First-principles data

Al2(CN2)3 in No. 167 was studied in r2SCAN, where its cell volume per atom equals 11 Å³ per atom.
titanium zinc nitride (Ti4ZnN2) in No. 63 was studied in r2SCAN, where its volumetric mass density equals 5.51 g/cm3, its energy relative to competing phases equals 16 meV per atom, its E_coh equals 5.54 eV per atom and its DOS at EF equals 0.34 per eV per atom.
perovskite LaScO3 was studied in the RPA on the bulk modulus (on r2SCAN's orbitals), where its bulk modulus K calculated within the RPA equals 172.4 GPa.
Within HSE06, barium bismuth oxide (Ba3Bi2O8) in No. 166 is found to have a calculated minimum vertical gap between the valence and conduction bands of 2.93 eV.
Within PBEsol+DMFT at 600 K with a fixed double counting, paramagnetic, intermetallic CoIn4 in No. 229 is found to have a paramagnetic DMFT band gap of 0.0 eV, a DMFT mass enhancement of 1.33, a DMFT electronic specific heat coefficient per formula unit of 14.5 mJ/(mol K²), a max. local √⟨m_z²⟩ (DMFT) of 1.42 Bohr magnetons and a maximum persistent local magnetic moment along one axis in the paramagnetic state (DMFT) of 0.36 Bohr magnetons.
Within r2SCAN, BaSr2(AsO4)2 in No. 166 (element: O) is found to have an average O 1s screening shift of 2.09 eV.
Within r2SCAN, Y2ZnS in Cmcm is found to have a cell volume per atom of 22 Å³ per atom.
the intermetallic MnCo2Ga4 (101) surface in No. 123 was studied in r2SCAN, where its γ_surf equals 1.5 J m⁻².
Within HSE06, V2SiO5 in I41/amd is found to have a calculated minimum vertical gap between the valence and conduction bands of 3.09 eV, a volumetric mass density of 3.91 g/cm3 and an energy relative to competing phases of -15 meV per atom.
Zn2SiTe4 in I-4 was studied in r2SCAN+rVV10, where its formation enthalpy equals -0.3 eV per atom.
cubic BaSnO3 was studied in TASK, where its calculated difference between the minimum direct gap and the fundamental gap with the TASK functional equals 0.51 eV.
CaSb2F8 in P1 was studied in r2SCAN+rVV10, where its calculated minimum vertical gap between the valence and conduction bands equals 5.04 eV.
ScCu2Si2 in I4/mmm was studied in r2SCAN, where its calculated energy gap equals 0.0 eV.
Within r2SCAN, tantalum tungsten silicide (TaW4Si10) in No. 139 is found to have a volumetric mass density of 9.74 g/cm3, an energy relative to competing phases of 16 meV per atom, an E_coh of 6.09 eV per atom and a DOS at EF of 0.14 per eV per atom.
copper chromium oxide (CuCr2O4) in No. 141 (double counting: fixed, bands: pbesol, kelvin: 600) was studied in PBEsol+DMFT at 600 K with a fixed double counting, paramagnetic, where its maximum persistent local magnetic moment along one axis in the paramagnetic state (DMFT) equals 2.89 Bohr magnetons and its max. local √⟨m_z²⟩ (DMFT) equals 3.05 Bohr magnetons.
Within HSE06 fit to orders, MgCo4(TeO3)4Cl2 in No. 15 (transition: Néel) is found to have a Weiss temperature θ from exchange constants fitted to HSE06 spin-configuration energies of -16 K.
palladium indium arsenide (Pd5InAs) in No. 123 was studied in the RPA on formation and cohesion (on r2SCAN's orbitals), where its E_coh (RPA) equals 3.85 eV per atom.
the intermetallic Ta5Mn4Ru (110) surface in No. 123 (spin polarization neglected) was studied in r2SCAN, where its γ_surf equals 3.1 J m⁻².
cerium palladium platinum germanide (CePdPtGe2) in No. 129 was studied in r2SCAN, where its compression modulus equals 126 GPa.
Ba3PbCl4F4 in No. 99 was studied in r2SCAN, where its cell volume per atom equals 23 Å³ per atom.
BaGe2O5 in Cmce was studied in r2SCAN+rVV10, where its magnetization M equals 0.0 Bohr magnetons per atom.
Within r2SCAN, SrYRh4 in F-43m is found to have a magnetization M of 0.0 Bohr magnetons per atom.
platinum chromium oxide (PtCrO4) in No. 65 was studied in r2SCAN+U, where its largest site-resolved magnetic moment equals 2.12 Bohr magnetons, its magnetization equals 0.38 T, its modulus of the electron spin polarization P(EF) equals 93 % and its energy of the lowest non-ferromagnetic order relative to the ferromagnetic state equals 22 meV per magnetic atom.
Within GW (G0W0 from HSE06), zinc indium oxide (Zn2In2O5) in No. 160 is found to have a calculated energy gap of 3.2 eV. Experimentally, Zn2In2O5 (phase not stated) has a band gap of 2.8 eV (n-type conducting).